At the r²SCAN+rVV10 level, the reaction Ga(CH3)3(g) → Ga(CH3)2* + CH3* (dissociative adsorption; Ga(CH3)2 goes to the As atom and CH3 to the Ga atom) at two bonded surface atoms (bare Ga and bare As) on clean In0.5Ga0.5As(110) (1.46 nm² cell) (remark: one random arrangement of the alloy) shows a d_Ga-As (new bond, final state) of 2.41 Å and a d_C-Ga (new bond, final state) of 1.97 Å.
According to r²SCAN+rVV10, the reaction Ga(CH3)3(g) → Ga(CH3)2* + CH3* (dissociative adsorption; Ga(CH3)2 goes to the As atom and CH3 to the Ga atom) at two bonded surface atoms (bare Ga and bare As) on clean GaAs(110), strained by +1.5% in its plane (1.39 nm² cell) has a d_Ga-As (new bond, final state) of 2.42 Å and a d_C-Ga (new bond, final state) of 1.97 Å.